We ran HSE06 ΔSCF on r2SCAN+rVV10 geometries on a Br atom (bonded to Si, and to Hf of the surface) of intact adsorbed SiBr4 on amorphous HfO2 with 6.7 OH per nm² (coverage 0.84 per nm²) (remark: not checked against measurements; one small patch, and a learned potential made the glass; at best metastable, as a reacted form is lower) and found that its core-level Br 3d5/2 binding-energy shift (relative to Br bonded to Si in gaseous SiBr4) is -3.34 eV.